At the r2SCAN+rVV10 level, the reaction Si3H8(g) + H* → Si2H5* + SiH4(g) (exchange with a surface group; the molecule's Si atom gives one of its own H atoms to the leaving group, and takes the surface's) at a surface Sn atom next to Ge on Ge(001)-(2×1)-H surface (2.56 nm² surface cell) shows a d(Si–Sn) at the TS (bond formed) of 3.37 Å, a distance between Si and H at the transition state, the shorter of two bonds the reaction forms of 1.62 Å, a distance between Si and H at the transition state, the longer of two bonds the reaction forms of 2.39 Å, a R(Si-Si) in the transition-state geometry, bond broken of 2.79 Å, a transition-state interatomic distance of the Si–H bond broken in the reaction of 1.66 Å and a transition-state interatomic distance of the Sn–H bond broken in the reaction of 1.75 Å.